Computed values

Crystal  Symmetry  Theory  Result  experiment
CoO(SO4)  C2/c  HSE06  calculated E_gap 0.83 eV  -
C18H16Cl2N4O2S2  P-1  r²SCAN+rVV10  number of 2p electrons per nitrogen atom in filled states 3.6; centre of gravity of the occupied N 2p states with respect to the top of the valence band -5.95 eV; number of 3p electrons per sulfur atom in filled states 4.4; centre of gravity of the occupied S 3p states with respect to the top of the valence band -1.14 eV; number of 3p electrons per chlorine atom in filled states 5.0; centre of gravity of the occupied Cl 3p states with respect to the top of the valence band -3.52 eV  -
Y2NiAuAl6  P4mm  r²SCAN  spectral reflectance R(λ) at 450 nm 55 %; spectral reflectance R(λ) at 550 nm 57 %; spectral reflectance R(λ) at 633 nm 57 %; spectral reflectance R(λ) at 650 nm 58 %  -
thiospinel CuFeCr4S8  -  r²SCAN  Curie temp. 348 K; T_MFA 465 K; Weiss constant θ -359 K; spin wave (SW) bandwidth W_SW 91 meV; spin-wave stiffness constant D 415 meV Å²; exchange stiffness constant 4.8 pJ/m  Cu0.5Fe0.5Cr2S4 (alloy, spinel, Fd-3m): Curie temperature = 350 K (polycrystal, approximate, in 5 kOe field)
Sc3PdS  Cmcm  r²SCAN  elastic stiffness C44 33.3 GPa; elastic stiffness C55 41.3 GPa; elastic stiffness C66 63.6 GPa  -
Y5RhS4  I4/mmm  r²SCAN  reflection dip wavelength λ_dip 530 nm; reflectivity at the bottom of the spectral dip 28 %  -
CeTm3S6  P21/m  r²SCAN  effective mass of electrons 0.75 m0  -
Cu2CoCl4  I-42m  r²SCAN+U  effective mass of electrons 15.00 m0  -
Ca2NiSn3  Fmmm  r²SCAN  nearest-neighbour bond length d(Ni–Sn) 2.44 Å; nearest-neighbour bond length d(Ca–Sn) 3.37 Å  -
B-type yttrium oxide  -  r²SCAN  hole effective mass along the b axis 2.4 m0; effective hole mass along a direction tilted 17° from the normal to the b–c plane 2.8 m0; hole effective mass at 17 degrees from the crystallographic c direction 5.9 m0  -
PtSiBi  R-3m  r²SCAN+rVV10  L* (CIELAB colour) 80; CIELAB a* 2; CIELAB yellow-blue coordinate b* -1; CIE 1976 a,b chroma 3  -
RbTlCu2I4  I222  r²SCAN shifted to the HSE06 gap + SOC  refractive index in the long-wavelength limit 2.12; electronic dielectric constant 4.49; optical constant n at 589 nm 2.23; optical birefringence (λ → ∞) 0.071; optical anisotropy Δn (589 nm) 0.062; Abbe value 12  -
RuRhIn2  P4/mmm  r²SCAN  average interband ε₂ between 800 and 2500 nm 19  -
Cs4Ho3ErSe8  R-3m  r²SCAN+rVV10  nearest-neighbour bond length d(Er–Se) 2.86 Å; nearest-neighbour bond length d(Ho–Se) 2.86 Å; nearest-neighbour bond length d(Cs–Se) 3.55 Å  -
C11H14BCoF4  Cc  r²SCAN+rVV10  ΔE(VB1–VB2) 0.00 eV  -
HfNi2ZnSb2  I-42d  r²SCAN  N_5d(E_F) of Hf in states/(eV·Hf atom) 0.061; N_3d(E_F) of Ni in states/(eV·Ni atom) 0.034; N_3d(E_F) of Zn in states/(eV·Zn atom) 0.00; N_5s(E_F) of Sb in states/(eV·Sb atom) 0.005; N_5p(E_F) of Sb in states/(eV·Sb atom) 0.009  -
AgBS4O14  P2_1/c  r²SCAN  conduction-band effective mass at 5° from the normal to the (001) plane 0.64 m0; effective mass of electrons at an angle of 5° to the crystallographic a axis 0.73 m0; effective mass of electrons along the crystallographic b axis 0.74 m0  -
Na2GeAs2  Ibam  r²SCAN+rVV10  effective mass of electrons 0.62 m0  -
NaLaTiO4  P4/nmm  r²SCAN shifted to the HSE06 gap  direct absorption edge (α = 1 μm⁻¹) 4.42 eV; calculated blueshift of the absorption onset from the bandgap 0.17 eV; direct absorption edge (α = 10 μm⁻¹) 5.48 eV; direct absorption coefficient at 589 nm 0.00 per μm; ideal solar cell efficiency η (thickness L = 0.5 μm, direct absorption) 0.0 %  -
Sr8Cr3N8  C2/m  r²SCAN  band gap pressure coefficient -16.7 meV/GPa; calculated dE_g/d ln V 1.02 eV; calculated direct band gap deformation potential ∂E_g,dir/∂ln V 1.10 eV; d(log moment)/d(log volume) 1.32; hydrostatic bulk modulus 61.4 GPa  -
CaAg2Au4Ge  R-3m  r²SCAN  nearest-neighbour bond length d(Au–Ge) 2.61 Å; nearest-neighbour bond length d(Ag–Au) 2.80 Å; nearest-neighbour bond length d(Ca–Au) 3.01 Å  -
NaTlCo2Cl6  C2/c  r²SCAN+U+rVV10  volume 27.0 Å³/atom  -
CaNiZn2  Cmcm  r²SCAN  ε_2 at 3 eV excluding the intraband (Drude) term 8.4; ε_2 at 5 eV excluding the intraband (Drude) term 3.5  -
La3Pt2Zn2Si4  Immm  r²SCAN  total DOS at the Fermi energy calculated with SOC 0.37 per eV per atom; cohesive energy per atom with spin-orbit coupling (SOC) 4.90 eV per atom  -